Calculations on Zr2Mn in P-3m1 with r²SCAN yield a quadrupole coupling size (Mn) of 25.4 MHz and a highest NQR line (Mn) of 7.62 MHz.

With r²SCAN, we obtain for ordered Ti₂Ga₀.₅Al₂.₅ in P4/m, no. 83 a quadrupole coupling size (Ga) of 27.4 MHz and a highest NQR line (Ga) of 13.7 MHz.